Q: What does rev-vdW-DF2 give for an adlayer of dmap on Ni/Si-terminated NiSi(111) (1.54 nm² cell, dmap: 1-dimethylamino-2-propoxide) (remark: the surface itself rearranges; a forced packing, past saturation)?
A: The work function (5.2 per nm²) is 2.55 eV and the mean Bader charge per adsorbate (5.2 per nm²) is -0.83 e.